{"compound": "GeAsS", "space_group": "P-1", "system": "temperature: 300", "method": "HSE06+D3", "HSE06 κph(300 K) along the crystallographic c axis from the Peierls–Boltzmann equation [W/m-K]": 4.39}
{"compound": "AlNOZn", "space_group": "Pca2₁", "system": "temperature: 300", "method": "HSE06", "HSE06 κph(300 K) along the crystallographic c axis from the Peierls–Boltzmann equation [W/m-K]": 32.36}
{"compound": "SrGeO3", "space_group": "P-1", "system": "temperature: 300", "method": "HSE06", "HSE06 κph(300 K) along the crystallographic c axis from the Peierls–Boltzmann equation [W/m-K]": 1.77}
{"compound": "Bi₂Ca₄O₉", "space_group": "P3̄c1", "system": "temperature: 300", "method": "HSE06", "HSE06 κph(300 K) along the crystallographic c axis from the Peierls–Boltzmann equation [W/m-K]": 5.02}
{"compound": "strontium tellurate", "space_group": "Pbcn", "system": "temperature: 300", "method": "HSE06", "HSE06 κph(300 K) along the crystallographic c axis from the Peierls–Boltzmann equation [W/m-K]": 4.61}
{"compound": "HgLiO₄V", "space_group": "Cmcm", "system": "temperature: 300, grain: 50", "method": "HSE06", "HSE06 κph(300 K) along the crystallographic c axis from the Peierls–Boltzmann equation [W/m-K]": 2.95, "HSE06 lattice thermal conductivity for 50 nm grains normalized to the bulk value at 300 K [%]": 71.7}
{"compound": "BaBi₂O₆", "space_group": "P3̄1m", "system": "temperature: 300", "method": "HSE06", "HSE06 κph(300 K) along the crystallographic c axis from the Peierls–Boltzmann equation [W/m-K]": 2.61}
{"compound": "CdMgS₄Zn₂", "space_group": "I4̄2m", "system": "temperature: 300", "method": "HSE06", "HSE06 κph(300 K) along the crystallographic c axis from the Peierls–Boltzmann equation [W/m-K]": 11.52}